Simulation summary

* ZrTiO4 [I41md], (110) surface, 7.1 Å film: LDA EA 5.23 eV
* Cu4PtNiCo [#15]: PBEsol ρ 11.50 g/cc, average nearest-neighbor distance 2.481 Å, a-axis lattice constant 4.437 Å, unit-cell edge length b 17.71 Å, lattice parameter c 4.446 Å, conventional unit-cell parameter β 110.4 °
* RbBS2 [R-3c], (10-11) surface, 11.2 Å film: HISS+SOC EA 2.04 eV
* Al3CuY3 [#2], neutral copper vacancy (V_Cu), 28 atoms per supercell: LDA near-Fermi-level density of states (DOS, window half-width ≈ 0.4 eV) 0.928 states/eV per atom